optB86b-vdW on r²SCAN geometries predicts that Mo migration by the interstitial mechanism in WSi2 (I4/mmm) (remark: not checked against measurements) has a migration barrier within the (001) plane of 1.37 eV and an upper bound on the migration barrier for three-dimensional diffusion of 2.31 eV.
DFT (r2SCAN) gives a Ga atom (bonded to 4 O; 3.24 Å from the defect) at interstitial H (charge -1; as H on metal; nearest metals In at 1.7 Å, Zn at 3.0 Å, Ga at 3.2 Å, Zn at 3.4 Å and Zn at 3.5 Å) in a-InGaZnO$_4$ cooled at a rate of 270 × 10¹² K/s (remark: such values missed their lab check; a learned potential made the glass; usually not the lowest form at this charge) a gallium-71 quadrupolar coupling C_Q of 14.7 MHz and a η (EFG) of 0.48.
hybrid DFT (HSE06) gives Mg on Si's site next to N on O's site in α-quartz SiO2 (P3221) (charge +1, spin 1, about C1 symmetry, nucleus: N with 1 O at 1.25 Å and 1 Si at 1.93 Å, part of the defect and with the most spin) an isotropic part of the nitrogen-14 hyperfine tensor of 48.7 MHz, a nitrogen-14 anisotropic hyperfine parameter (A∥ − a)/2 of -19.5 MHz, an e²Qq/h (¹⁴N) of 2.84 MHz, a quadrupole asymmetry parameter of 0.55, a spin density integrated over the atom's Voronoi cell of 1.375 electrons and a site-projected net spin of s character (PAW sphere) of 0.051 electrons.
r²SCAN+rVV10 predicts that the reaction O-H* + Hf(OtBu)4 → O-Hf(OtBu)3* + tBuOH (Hf(OtBu)4 = tetrakis(tert-butoxo)hafnium) at a full inhibitor layer of bis(dimethylamino)dimethylsilane (bound by SiMe2(NMe2)2 + H* → SiC4H12N* + C2H7N; 1.7 per nm²), less one molecule per cell, on amorphous HfO$_2$ with 6.7 OH/nm² (lateral cell area: 1.19 nm²) (remark: not checked against measurements; one patch of a glass that a learned potential made) has a transition-state energy relative to the separated reactants of -1.04 eV, a ΔE$_{TS}$, inhibited minus uninhibited surface, each at its best site of 1.04 eV, a ΔE$_r$ for forming the adsorbed products from the non-interacting reactants of -1.42 eV and an overall energy change of reaction from isolated reactants to isolated products of -1.03 eV.
hybrid DFT (HSE06) gives an O vacancy near the interface of amorphous SiO2 on amorphous InGaZnO4 (4.1 Å into the amorphous SiO2 from interface 1, at a site bonded to 2 Si) (remark: one site in one model; shallow levels aren't counted) a stable charge state across the a-InGaZnO$_4$ band gap of 2 e.
r²SCAN with semicore states predicts that an O atom (bonded to 1 In, 1 Ga and 1 Zn at 1.86 to 2.11 Å) in amorphous InGaZnO_x (In/Ga/Zn molar ratio 2/1/2) (defect-free, melt-quenched sample 4) (remark: such values missed their lab check; a learned potential made the glass) has a ¹⁷O quadrupolar coupling constant C_Q of 4.81 MHz.
HSE06+rVV10 on r²SCAN+rVV10 geometries gives isolated Mo atom on substrate-free 1H-MoSe$_2$ single layer with two side-by-side through-thickness Se divacancies (adsorption site, 77-atom periodic sheet) a highest occupied molecular orbital (HOMO) energy with respect to the vacuum on the atom's side of the sheet of -5.38 eV and a lowest unoccupied molecular orbital (LUMO) energy with respect to the vacuum on the atom's side of the sheet of -4.52 eV.
DFT (r2SCAN) predicts that an O atom (bonded to 3 In and 1 Zn; 2.56 Å from the defect) at an O vacancy (charge +2; the missing O was bonded to 3 In and 1 Ga; nearest metals In at 2.3 Å, In at 2.3 Å, Ga at 2.5 Å, In at 2.6 Å and In at 3.4 Å) in amorphous InGaZnO_x (In/Ga/Zn molar ratio 5/1/3) (remark: such values missed their lab check; a learned potential made the glass) has a ¹⁷O quadrupolar coupling constant C_Q of 3.73 MHz and a η (EFG) of 0.63.
detailed balance with unit sticking on RPBE//rev-vdW-DF2 gives CH$_3$CHCH$_2$* on the Si-terminated hexagonal MoSi$_2$(10-11) surface (remark: the same calculation in rev-vdW-DF2 missed its lab check on binding energies) a log10 k$_{des}$(200 °C) in s⁻¹ of 11.2, a log10 k$_{des}$(300 °C) in s⁻¹ of 12.3 and a log10 k$_{des}$(400 °C) in s⁻¹ of 13.1.
r²SCAN+rVV10//rev-vdW-DF2 gives the reaction SiHBr* → SiBr* + H* on Si-terminated C54-TiSi2(111) (remark: not checked against measurements) a reaction energy at infinite separation of the adsorbed species of 0.11 eV.
r²SCAN+rVV10 predicts that wz-AlN with a cation-site Sc concentration of 25% ((0001) film, equibiaxial strain -2%, one SQS realization, cell contents Al$_{36}$Sc$_{12}$N$_{48}$) has a volume/cation of 21.97 Å^3, a c/a of 1.615, a mean internal coordinate u of 0.3822 and a σ$_{in}$-plane, mean (+ tensile, − compressive) of -7.5 GPa.
RPBE//rev-vdW-DF2 predicts that the reaction Rh(hfac)(CO)2(g) + 7 H2O(g) → Rh(s) + CF3CHO(g) + 5 CO2(g) + 11/2 H2(g) + 3 HF(g) (hfac: hexafluoroacetylacetonate) (remark: this method missed its lab check, putting depositions too far uphill) has an electronic contribution to the reaction energy of -0.12 eV, a Δ$_r$G at 200 °C, p$_i$ = 1 bar for every gas of -5.11 eV, a Δ$_r$G at 300 °C, p$_i$ = 1 bar for every gas of -5.91 eV and a Δ$_r$G at 400 °C, p$_i$ = 1 bar for every gas of -6.73 eV.